Calculations on SiH₃-SiH₃ + F⁻ in water, Si-Si bond cleavage (cluster model of silicon) (6 further explicit waters, etchant at 1 mol/L, associative path) with PBE0-D3(BJ)/SMD//B3LYP-D4 (remark: this method missed its lab check; the change with temperature is unreliable; rough, as its top isn't a saddle) yield a common logarithm of the transition-state theory (TST) rate per bond per second in 1 molar etchant at 80 °C of -2.0. With DFT (r2SCAN), we obtain for an O atom (bonded to 2 Ga and 1 Zn; 3.36 Å from the defect) at an O vacancy (charge 0; the missing O was bonded to 1 Ga and 3 Zn; nearest metals Zn at 1.4 Å, Zn at 1.8 Å, Zn at 2.1 Å, Ga at 2.2 Å and Ga at 3.5 Å) in amorphous Ga-Zn oxide (Ga:Zn = 1:1) (remark: not checked against measurements; a learned potential made the glass; with the core hole its sign may differ) an initial-state O 1s core-level binding energy shift relative to the O average in the defect-free film of -0.09 eV and an O 1s binding energy shift in the initial-state approximation, relative to the same atom without the defect of 0.28 eV. Calculations on the O self-interstitial next to In-site Mo in bixbyite indium oxide in Ia-3, #206 (charge 0, C1 symmetry, local vibrational mode: the 2nd highest of 6) with PBEsol at r2SCAN's lattice (remark: its lab check passed, but had no case like this) yield a harmonic vibrational wavenumber of 677 1/cm. With B3LYP-D4/C-PCM, we obtain for the first intermediate in the aqueous cleavage of the Si-N bond of Si(NH2)2(OH)-N(SiH3)2 (a cluster model of silicon nitride) by F⁻ with NH4⁺ (3 further explicit waters, etchant at 1 mol/L, its parts already together, associative path; at this point: adduct) a distance between the central Si and the leaving N of 1.769 angstrom, a length of the new Si-F bond of 1.715 angstrom and a new bond–leaving group bond angle of 96 degrees. With HSE06-D3(BJ)//r2SCAN+rVV10, we obtain for the reaction O-H* + TiCl4 → O-TiCl3* + HCl (first ligand exchange) on 4H-SiC(0001), with one OH on each top Si atom (0.98 nm² cell) (remark: on the hexagonally stacked one of this polytype's two terraces) an energy of the slab's lowest unoccupied state relative to the vacuum level after reaction and removal of any gas-phase product of -4.28 eV. Calculations on a C atom (in C2H6Ga; bonded to 3 H and Ga; one of 2 alike) of reacted GaMe3 (split into C2H6Ga (on O) and C2H6 (with CH3 from the slab, with no bond to the surface)) on α-cristobalite SiO2(101) with 4.9 OCH3 per nm² (coverage 0.61 per nm²) with HSE06 ΔSCF on r2SCAN+rVV10 geometries (remark: its lab check passed, but had no case like this; other products may be lower) yield a C 1s binding energy (referenced to the vacuum level of the adsorbate-free surface, calibrated to one measured line) of 288.27 eV. With HSE06 on r2SCAN geometries, we obtain for an O atom (bonded to 1 Ga and 2 Zn; to 1 Ga and 3 Zn without the defect; 3.93 Å from the defect) at an O vacancy with one H 2.3 Å away (charge -1; as H on metal; the missing O was bonded to 1 Ga and 3 Zn; the metals nearest to the vacant site are Ga at 1.5 Å, Zn at 1.7 Å, Zn at 1.7 Å, Zn at 2.6 Å and In at 3.4 Å) in a-In–Ga–Zn–O with cation ratio In:Ga:Zn = 1:3:6 (remark: such values missed their lab check; a learned potential made the glass; metals trap two of the electrons, and in HSE06 such forms are almost never as stable as charge +1) a ¹⁷O quadrupolar coupling constant C_Q of 4.30 MHz. With RPBE on r2SCAN geometries, we obtain for Ca migration by the vacancy mechanism in ScAl in Pm-3m (on Sc's site, paired with a vacancy of Sc) (remark: the same calculation in r2SCAN missed its lab check; the whole cell distorts, so it may depend on the cell's size; an upper bound) an extrinsic diffusion activation energy (fixed vacancy concentration) of 1.42 eV. Calculations on an ordered monolayer of the alcohol C4H10O (R-OH → RO* + ½ H2, R = butyl) on bare Ag(111) (5.56 molecules per nm², 2 per cell) with BEEF-vdW on rev-vdW-DF2 geometries (remark: this kind of calculation missed its lab check; such changes were mostly too negative) yield a coating-induced work function change of -0.47 eV. Calculations on the band of the rock of CH3 bonded to three Ru (2 modes per cell) at the reacting site after the step NMe2* → NMe* + CH3* (earlier: NMe2 is adsorbed alone) on adsorbate-free Ru(0001) (1.0 nm² cell) with r2SCAN+rVV10 (remark: such values missed their lab check in r2SCAN+rVV10; the product may have lower forms) yield a lowest harmonic normal-mode frequency within the band of 453 1/cm and a harmonic wave number of the uppermost mode in the band of 478 1/cm. With DFT (r2SCAN), we obtain for silicon (Si) in P6₃/mmc, #194 (hexagonal-diamond structure, in tension along [2-1-10], other stresses relaxed) (remark: on a k-mesh that may miss the band edges) a calculated Eg at 25.6% strain in tension of 0.00 eV and a calculated Eg at 26.2% strain in tension of 0.00 eV. Calculations on Nb(CH₃)₃Cl₂ adsorbed on Si-terminated NbSi₂(10-12) precovered with 9.8 H per nm² (1.53 nm² cell) with rev-vdW-DF2 (remark: the layer rearranges into a higher form than its reference, and a lower one may exist) yield a longest intra-adsorbate Nb-C bond length of 2.60 angstrom, a niobium–hydrogen bond length in the adsorbate of 2.20 angstrom, a carbon–hydrogen bond length in the adsorbate of 1.14 angstrom and a longest intra-adsorbate Nb-Cl bond length of 2.62 angstrom. With r2SCAN+rVV10//rev-vdW-DF2, we obtain for the reaction SiH3CH3* → SiH2CH3* + H* on Si-terminated C54-TiSi2(111) precovered with 17.6 Ti per nm² (1.36 nm² cell) (remark: the same calculation in rev-vdW-DF2 missed its lab check on clean surfaces' barriers; the program warned about an electronic state) a transition-state energy relative to the gas-phase reactant of -2.32 eV. Calculations on the reaction Ru(chd)(CO)3* → Ru(CO)3* + chd* on Al-terminated RuAl(100) precovered with 22.3 Ru per nm² (1.61 nm² cell, chd: 1,3-cyclohexadiene) with rev-vdW-DF2 (remark: this method missed its lab check on clean surfaces' barriers; the surface itself rearranges; the layer rearranges into a higher form than its reference, and a lower one may exist; an adsorbate's ring lies on the surface, and has nearly left its metal; it may split as it lands; the barrier may be too high, as the path starts above the reactants' lowest state; the program warned about an electronic state; the search may have missed a lower arrangement of the layer) yield an energy barrier for the surface reaction from the adsorbed initial state of 0.51 eV. Calculations on a N-on-B antisite in boron nitride (BN) in F-43m, #216 (net spin 0 μB at charge 0 and 1 μB at charge -1) with DFT (r2SCAN) (remark: a lower electronic state was found; such energies were too low in their lab check) yield a vertical excitation energy from the defect level to the CBM, initial charge state -1 of 2.77 eV and a vertical optical emission energy, defect to valence band, charge -1 before capture of 2.22 eV. Calculations on an individual Mg adatom at the Rh(111) B-step with triangular microfacets with transition-state theory on r2SCAN+rVV10 with PBEsol's prefactor (remark: this method missed its lab check on barriers; the slab's magnetism may be an artefact) yield a hopping rate per path along the step edge, at its foot, at 25 °C of 2e+08 s⁻¹, a hopping rate per path along the step edge, at its foot, at 100 °C of 1.3e+09 s⁻¹, a hopping rate per path along the step edge, at its foot, at 250 °C of 1.2e+10 s⁻¹ and a hopping rate per path along the step edge, at its foot, at 400 °C of 3.9e+10 s⁻¹.